Calculated properties

| formula | space group | case | theory | remark | ω_max(Γ) [cm⁻¹] |
|---|---|---|---|---|---|
| CuGaOS | R-3m | - | MACE-MPA-0 (machine-learned potential) | without LO-TO splitting | 491 |
| Cu2AgPd3 | P-3m1 | applied [11-20]–[0001] shear of +3.6% | PET-OMat-S (machine-learned potential) | without LO-TO splitting | 235 |
| SnSrSb2O8 | C2/m | - | DFT-PBEsol | without LO-TO splitting | 782 |
| Cd5Pt | P-6m2 | - | PET-OMat-S (machine-learned potential) | without LO-TO splitting | 163 |